DFT results

Mg4N8Si2SnZr (No. 1), neutral vacant nitrogen site (site 8 of 8), relative to the pure elements, supercell of 32 atoms / PBE / formation energy 4.90 eV
cubic Laves phase Cr2Nb, neutral vacant niobium site, Cr-rich limit, 24-atom supercell / PBEsol / formation energy 4.28 eV
Ge3Mo8Si3V2 (No. 5), neutral vacant molybdenum site (13-fold site), relative to the pure elements, supercell of 32 atoms / LDA (remark: doubtful: it includes the strain energy of another functional's geometry) / formation energy 1.99 eV
SSb2Te2 (No. 160), neutral vacant tellurium site (3-fold site), relative to the pure elements, supercell of 35 atoms / PBE (remark: doubtful: it includes the strain energy of another functional's geometry) / formation energy 1.04 eV